Simulation summary

At the HISS level, interstitial O near the interface of SiO2 on Si(110) (7.9 Å into the Si from interface 1, bonded to 2 Si at charge 0) (remark: one site in one model; shallow levels aren't counted) shows a q for all E<sub>F</sub> within the Si band gap of 0.00 e.
According to HISS, interstitial O near the interface of HfO2/SiO2 on Si(001) (1.4 Å into the amorphous SiO2 from interface 1, the upper (001) face of Si against SiO2, bonded to 2 Si at charge 0) (remark: one site in one model; shallow levels aren't counted; the defect moves or rebonds away from this site) has a q for all E<sub>F</sub> within the Si band gap of 0.00 e.
According to HSE06, a Si DB (three Si back bonds) with the DB atom replaced by Sb near the HfO<sub>2</sub>/Si(001) interface (0.7 Å into the Si from interface 2, the lower (001) face of Si against HfO2) (remark: one site in one model; shallow levels aren't counted) has a q for all E<sub>F</sub> within the Si band gap of 0.00 e.
At the TASK level, Si<sub>3</sub>N<sub>4</sub>/Si(001) interface with a nearby nitrogen vacancy (1.6 Å into the amorphous Si3N4 from interface 2, at a site bonded to 3 Si) (remark: one site in one model; shallow levels aren't counted) shows a q for all E<sub>F</sub> within the Si band gap of 1 e.
According to r2SCAN, an O vacancy with added 2 F near the interface of Si4O5N2 on Si(001) (0.3 Å into the amorphous Si4O5N2 from interface 1) (remark: one site in one model; shallow levels aren't counted) has a q for all E<sub>F</sub> within the Si band gap of 0.00 e.
According to HISS, Al<sub>2</sub>O<sub>3</sub>/Si(001) interface with a nearby oxygen vacancy (0.2 Å into the amorphous Al2O3 from interface 1, the upper (001) face of Si against Al2O3, at a site bonded to 1 Al + 2 Si) (remark: one site in one model; shallow levels aren't counted) has a q for all E<sub>F</sub> within the Si band gap of 0.00 e.
According to HSE06, an N dangling bond (backed by two Si) near the interface of Si2N2O on Si(001) (4.6 Å into the amorphous Si2N2O from interface 1) (remark: one site in one model; shallow levels aren't counted) has a q for all E<sub>F</sub> within the Si band gap of -1 e.
According to TASK, an O vacancy near an interface of the Hf<sub>0.5</sub>Zr<sub>0.5</sub>O<sub>2</sub>/SiO<sub>2</sub>/Si(001) stack (0.1 Å into the amorphous Hf0.5Zr0.5O2 from interface 3, the second interface of SiO2 with Hf0.5Zr0.5O2, at a site bonded to 1 Si + 1 Zr) (remark: one site in one model; shallow levels aren't counted) has a q for all E<sub>F</sub> within the Si band gap of 0.00 e.